DFT results

Formula, System, Functional, Remark, non-dissociative adsorption energy (negative if bound) [eV]
bare TiN(100), "tricarbonyl(trimethylenemethane)ruthenium adsorbed on a full inhibitor layer of iodoethane (bound by EtI → C2H5* + I*; 1.7 per nm²), less one molecule per cell,, 1.78 nm² cell", rev-vdW-DF2//r2SCAN+rVV10, not checked against measurements; a better pose may have been missed; its electronic state is in doubt, -0.88
"Ru (0001), bare", "tricarbonyl(trimethylenemethane)ruthenium adsorbed on a full inhibitor layer of butylsilane (bound by SiH3(nBu) → SiC4H10* + H2; 6.3 per nm²), 1.57 nm² cell", rev-vdW-DF2//r2SCAN+rVV10, not checked against measurements; the reference layer relaxed to a lower form, -0.31